Task: estimate the PET-MAD-S 1.6 (machine-learned potential) result for a neutral Mo-on-W antisite (site 2 of 3) in W3MoTe8 (space group Pmm2) (24-atom cell, from the pure elements) (remark: doubtful: it includes the strain energy of another functional's geometry).
Answer: defect formation energy -0.67 eV

Q: What does MACE-MPA-0+D3(BJ) (machine-learned potential) give for the point defect V_Se⁰ in orthorhombic silicon diselenide (space group Ibam) (36-atom supercell, Si-rich conditions)?
A: The defect formation energy is 1.89 eV.

Q: What does PBE give for antifluorite magnesium stannide?
A: The cell length a is 6.802 Å.
Measurements on it find a = 6.75 Å (300 K).

Q: What does PBE give for monoclinic SnGeSi₁₄ (space group Cm) (remark: doubtful: it includes the strain energy of another functional's geometry)?
A: The ΔH_f is 0.07 eV per atom.

Q: What does PBE give for a film with its surfaces parallel to the (101) planes of RuNi (slab thickness ca. 8 Å, Miller indices {111} in the underlying cubic lattice, Cu substitution at the outermost Ni positions)?
A: The WF is 4.99 eV.

Q: What does PBEsol give for the (001) surface plane of orthorhombic iron monoboride (space group Cmcm) (t_film = 10.3 Å)?
A: The DOS near E_F (about ±0.2 eV) is 0.761 states/eV per atom, the spin polarization near E_F is -52.39 % and the max. atomic spin moment m_s is 1.725 μB.

Q: What does PET-OMat-S (machine-learned potential) give for orthorhombic Fe₃CoB₂ (space group Fmm2)?
A: The ΔH_f is -0.30 eV per atom.

Task: estimate the r2SCAN+D3(BJ) result for monoclinic In₄Al₂Se₃S₃ (space group Cm).
Answer: hole effective mass m_h* harmonically averaged over directions 1.029 m₀

Q: What does PBE give for the point defect F_O (site 2 of 6) in trigonal La₃YO₆ (space group P3m1) (F doping level: 5.56%) (remark: doubtful)?
A: The total spin moment m_s of the cell is 0.332 μB and the max. atomic spin moment m_s is 0.019 μB.

Q: What does PBE give for NaCrSSe (space group R3m)?
A: The cell length a is 3.681 Å and the lattice constant c is 20.03 Å.

Q: What does MACE-MPA-0 (machine-learned potential) give for tetragonal SrPbSi₂O₆ (space group P4/mmm)?
A: The C44 is 200.8 GPa and the maximum zone-centre vibrational frequency of the computational cell is 689.6 1/cm.

Task: estimate the PBEsol result for the (010) surface plane of orthorhombic Ni₂GeSi (space group Pmc2₁) (t_film = 11.3 Å).
Answer: average nearest-neighbor distance 2.280 Å, distance between the top and bottom atomic planes of the slab 9.898 Å and shortest interatomic distance 2.210 Å

Q: What does PBE give for PtAgCu3 (space group R3m) (remark: without LO-TO splitting)?
A: The top zone-centre optical mode is 238 1/cm.

Q: What does PBEsol give for trigonal Pd₄Ag₅Sn₃ (space group P3m1)?
A: The DOS near E_F (about ±0.4 eV) is 0.362 states/eV per atom.

Task: estimate the HSE06@PBE result for the (0001) surface plane of alpha-quartz silica (t_film = 9.1 Å).
Answer: calculated band gap 5.54 eV
Experimentally, bulk SiO2 (α-quartz, P3121) has a band gap of 8.9 eV.

Q: What does LDA give for rhombohedral MgNi₄S₆ (space group R3̄)?
A: The DOS near E_F (about ±0.4 eV) is 0.586 states/eV per atom.